DFT results

orthorhombic Ba₂AgAu₂ [Immm, No. 71] by r2SCAN => zz component of the Ba electric-field-gradient tensor in its principal axis system 4.28 ×10²¹ V/m², asymmetry parameter η of the Ba EFG tensor 0.89, modulus of the barium nuclear quadrupole coupling e²Qq/h 24.4 MHz, highest zero-field quadrupole resonance frequency of the Ba nuclei 13.7 MHz, zz component of the Ag electric-field-gradient tensor in its principal axis system 11.0 ×10²¹ V/m², asymmetry parameter η of the Ag EFG tensor 0.37
monoclinic Y₃In₅S₁₂ [P2₁/m, No. 11] by r2SCAN => splitting of the top two valence bands 0.02 eV
Ag4TeSe [C2/c] by r2SCAN => small-sphere absorption in water over the 400–700 nm range 9.6 μm²/μm³, small-sphere absorption in water over the 700–1350 nm range 3.3 μm²/μm³
orthorhombic V₁₂Sn₃Sb [Pmmm, No. 47], Mössbauer hyperfine parameters of 121Sb by r2SCAN => δIS (Sb, rel. to InSb) 3.42 mm/s, quadrupole coupling eQV_zz at the Sb site 0.79 mm/s, zz component of the Sb electric-field-gradient tensor in its principal axis system 1.81 ×10²¹ V/m², asymmetry parameter η of the Sb EFG tensor 0.98
TiNb2Sn [P4/mmm] by r2SCAN => small-sphere absorption in water over the 400–700 nm range 12 μm²/μm³, small-sphere absorption in water over the 700–1350 nm range 4.0 μm²/μm³
TiW4Cr [C2/m] by r2SCAN => Re εr at 633 nm wavelength 1.1, imaginary relative permittivity (2nk) at 633 nm 26
monoclinic La₂RhPt [P2₁/m, No. 11] by r2SCAN => small-sphere absorption in water over the 400–700 nm range 14 μm²/μm³, small-sphere absorption in water over the 700–1350 nm range 5.5 μm²/μm³
KSmIn2I6 [R3] by r²SCAN+rVV10 shifted to the HSE06 gap => refractive index in the long-wavelength limit 2.13, high-frequency relative permittivity 4.54, real refractive index (589 nm) 2.27, long-wavelength Δn 0.057, birefringence at 589 nm 0.087, Abbe coefficient 9.6
triclinic FrGaSeS [P1̄, No. 2] by r²SCAN+rVV10 => me* (DOS) 1.6 m₀, effective conduction band density of states (300 K) 5.3e+19 cm^-3, energy distance from the lowest conduction band to the next 0.31 eV, hole effective mass mh* 1.9 m₀, hole DOS effective mass 3.7 m₀, effective density of states for holes at T = 300 K 1.8e+20 cm^-3
monoclinic Y₃BiSe₆ [P2₁/m, No. 11] by r²SCAN + spin-orbit coupling => hole-band spin splitting 0.00 meV, spin-splitting parameter α of the valence band 0.00 eV Å, conduction band spin-splitting energy 0.00 meV, CB spin-splitting coefficient α 0.00 eV Å
CsAs4O6I [P6/mmm] by r²SCAN+rVV10 => splitting of the top two valence bands 1.09 eV
triclinic Sb₈Se₃S₉ [P1̄, No. 2] by r2SCAN => band gap Eg neglecting spin-orbit coupling (r2SCAN) 1.34 eV